DFT results

compound	case	functional	remark	result
silver (111) surface, bare before adsorption, with 1.2 × 10¹⁴ F atoms/cm² adsorbed	reaction F(g) → F(surface), 0.86 nm² surface cell	r2SCAN+rVV10	this method missed its lab check	coverage-averaged reaction energy, 0 → this coverage -3.78 eV
GaN(10-10), with one OH on each top Ga and one H on each top N, after adsorbing 8.1 HF per nm²	reaction HF(g) → HF(surface, split or whole), 0.99 nm² cell	rev-vdW-DF2//r2SCAN+rVV10	not checked against measurements; a rebuilt layer, which a real surface needn't reach	coverage-averaged reaction energy, 0 → this coverage -1.02 eV; mean reaction energy between 6.1 nm⁻² and this coverage -0.97 eV
initially bare Si(100), with buckled dimers (p(2×2)), after adsorbing 1.7 S per nm²	reaction H2S(g) → S(surface) + H2(g), 1.18 nm² cell	RPBE//r2SCAN+rVV10	r2SCAN+rVV10 missed its lab check on metals	coverage-averaged reaction energy, 0 → this coverage -1.27 eV
H-terminated Ge(111) (one H per top Ge atom) with 2.4 H per nm² replaced by Cl	reaction H(surface) + 1/2 Cl2(g) → Cl(surface) + 1/2 H2(g), 1.25 nm² surface cell	RPBE//r2SCAN+rVV10	r2SCAN+rVV10 missed its lab check on metals	coverage-averaged reaction energy, 0 → this coverage -1.46 eV
initially bare MgO(100) with 5.7 O per nm² removed and 2 Cl put in place of each	reaction O(surface) + 2 HCl(g) → 2 Cl(surface) + H2O(g), 1.41 nm² surface cell	r2SCAN+rVV10	not checked against measurements; a rebuilt layer, which a real surface needn't reach	mean reaction energy between 2.8 nm⁻² and this coverage -1.10 eV
palladium (100) surface, bare before adsorption, with 3.3 × 10¹⁴ Cl atoms/cm² adsorbed	reaction HCl(g) → Cl(surface) + 1/2 H2(g), 1.21 nm² surface cell	RPBE//r2SCAN+rVV10	r2SCAN+rVV10 missed its lab check; its electronic state is in doubt; r2SCAN+rVV10's magnetism here may be an artefact	coverage-averaged reaction energy, 0 → this coverage -0.60 eV
diamond(111), with one H on each top C atom, after replacing 4.6 H per nm² by Cl	reaction H(surface) + 1/2 Cl2(g) → Cl(surface) + 1/2 H2(g), 0.88 nm² surface cell	r2SCAN+rVV10	this method missed its lab check on metals	coverage-averaged reaction energy, 0 → this coverage -0.32 eV
rearranged bare C54-TiSi$_{2}$(001) carrying 7.7 adsorbed N per nm²	reaction N(g) → N(surface), 1.57 nm² surface cell	RPBE//r2SCAN+rVV10	not checked against measurements; a rebuilt layer, which a real surface needn't reach	coverage-averaged reaction energy, 0 → this coverage -6.00 eV
initially bare Nb(110), after adsorbing 19.6 H per nm²	reaction H(g) → H(surface), 0.92 nm² cell	r2SCAN+rVV10	this method missed its lab check	coverage-averaged reaction energy, 0 → this coverage -3.23 eV
rearranged configuration of clean monoclinic HfO$_{2}$(001) after HBr adsorption at 11.4 molecules/nm²	reaction HBr(g) → HBr(surface, split or whole), 1.05 nm² surface cell	rev-vdW-DF2//r2SCAN+rVV10	not checked against measurements; a rebuilt layer, which a real surface needn't reach	coverage-averaged reaction energy, 0 → this coverage -1.08 eV; mean reaction energy between 8.5 nm⁻² and this coverage -0.53 eV
iridium (100) surface, bare before adsorption, with 13.6 × 10¹⁴ I atoms/cm² adsorbed	reaction 1/2 I2(g) → I(surface), 1.18 nm² surface cell	RPBE//r2SCAN+rVV10	r2SCAN+rVV10 missed its lab check; a rebuilt layer, which a real surface needn't reach	coverage-averaged reaction energy, 0 → this coverage -0.49 eV; mean reaction energy between 10.2 nm⁻² and this coverage 0.32 eV
4H-SiC(0001) (top Si atoms each bonded to one H) after replacing 3.1 H/nm² with I	reaction H(surface) + HI(g) → I(surface) + H2(g), 0.98 nm² surface cell	(RPA+rSE)@PBEsol//r2SCAN+rVV10	r2SCAN+rVV10 missed its lab check on metals; on the hexagonally stacked one of this polytype's two terraces	coverage-averaged reaction energy, 0 → this coverage -0.89 eV
initially bare Al(100), after adsorbing 3.1 Br per nm²	reaction 1/2 Br2(g) → Br(surface), 1.27 nm² cell	r2SCAN+rVV10	this method missed its lab check; a rebuilt layer, which a real surface needn't reach	coverage-averaged reaction energy, 0 → this coverage -2.04 eV; mean reaction energy between 0.8 nm⁻² and this coverage -2.10 eV
initially bare monoclinic WO3(001), after adsorbing 1.8 HF per nm²	reaction HF(g) → HF(surface, split or whole), 1.08 nm² cell	RPBE//r2SCAN+rVV10	not checked against measurements	coverage-averaged reaction energy, 0 → this coverage -0.20 eV; mean reaction energy between 0.9 nm⁻² and this coverage -0.26 eV
InP(110) + 2.0 O/nm² (adsorbed on the bare surface)	reaction H2O(g) → O(surface) + H2(g), 1.47 nm² surface cell	RPBE//r2SCAN+rVV10	r2SCAN+rVV10 missed its lab check on metals; a rebuilt layer, which a real surface needn't reach	coverage-averaged reaction energy, 0 → this coverage -0.11 eV
initially bare Ta(110), after adsorbing 9.8 O per nm²	reaction O(g) → O(surface), 0.92 nm² cell	RPBE//r2SCAN+rVV10	r2SCAN+rVV10 missed its lab check	coverage-averaged reaction energy, 0 → this coverage -7.28 eV
HBr-adsorbed β-Si$_{3}$N$_{4}$(10$\bar{1}$0) (2.3 molecules/nm², initially bare)	reaction HBr(g) → HBr(surface, split or whole), 1.32 nm² surface cell	rev-vdW-DF2//r2SCAN+rVV10	not checked against measurements; a rebuilt layer, which a real surface needn't reach	coverage-averaged reaction energy, 0 → this coverage -4.08 eV; mean reaction energy between 1.5 nm⁻² and this coverage -4.17 eV
rhodium (111) surface, bare before adsorption, with 12.1 × 10¹⁴ F atoms/cm² adsorbed	reaction F(g) → F(surface), 0.75 nm² surface cell	rev-vdW-DF2//r2SCAN+rVV10	r2SCAN+rVV10 missed its lab check; a rebuilt layer, which a real surface needn't reach; r2SCAN+rVV10's magnetism here may be an artefact	coverage-averaged reaction energy, 0 → this coverage -3.49 eV
TiN(100) + 11.2 I/nm² (adsorbed on the bare surface)	reaction HI(g) → I(surface) + 1/2 H2(g), 0.71 nm² surface cell	r2SCAN+rVV10	not checked against measurements; a rebuilt layer, which a real surface needn't reach	coverage-averaged reaction energy, 0 → this coverage -0.98 eV
W(110) precovered with 0.5 ML O in threefold hollow sites (2×1), with 3.5 F/nm² then adsorbed	reaction 1/2 F2(g) → F(surface), 1.13 nm² surface cell	RPBE//r2SCAN+rVV10	r2SCAN+rVV10 missed its lab check	coverage-averaged reaction energy, 0 → this coverage -3.33 eV
initially bare CoSi2(111), ending in a Si-Co-Si trilayer, after adsorbing 0.9 Cl per nm²	reaction Cl(g) → Cl(surface), 1.10 nm² cell	rev-vdW-DF2//r2SCAN+rVV10	not checked against measurements	coverage-averaged reaction energy, 0 → this coverage -3.26 eV
originally adsorbate-free NiSi(010) (space group setting Pnma, shortest cell edge b) after an uptake of 3.5 S atoms/nm²	reaction S(g) → S(surface), 1.13 nm² surface cell	rev-vdW-DF2//r2SCAN+rVV10	not checked against measurements; a rebuilt layer, which a real surface needn't reach; the starting surface has a lower form	coverage-averaged reaction energy, 0 → this coverage -5.10 eV
GaAs(110) + 13.3 O/nm² (adsorbed on the bare surface)	reaction O(g) → O(surface), 1.35 nm² surface cell	RPBE//r2SCAN+rVV10	r2SCAN+rVV10 missed its lab check on metals; a rebuilt layer, which a real surface needn't reach	coverage-averaged reaction energy, 0 → this coverage -4.97 eV